Simulation summary

| Compound | Space group | Method | Remark | Result |
|---|---|---|---|---|
| HfZr2Co | Cmcm | r2SCAN meta-GGA | - | largest atomic moment 0.88 μB; magnetisation 0.00 T; size of the spin polarisation at Fermi level 0.0 %; lead of parallel spins over the best other order -32 meV per magnetic atom |
| BaZnOS | Cmcm | r²SCAN+rVV10 | without LO-TO splitting | highest zone-center phonon 615 cm⁻¹ |
| GeBrF | P2_12_12_1 | r²SCAN+rVV10 | - | magnetic moment 0.00 μB per atom |
| LuHS | P6_3/mmc | r²SCAN+D4, averaged at 300 K | - | mean hole mass 0.25 mₑ |